DFT results

With r²SCAN+rVV10, we obtain for In-doped polar orthorhombic ZrO$_{2}$ (Pca2₁) with In on 6.25% of cation sites and charge-compensating vacancies on 1.56% of O sites ((111) film at +2% biaxial strain, one quasi-random Zr30In2O63 cell) a volume per cation site of 34.80 Å³, a mean polar displacement of the anions from their fluorite sites of 0.243 Å and a mean in-plane stress (positive if tensile) of 5.8 GPa.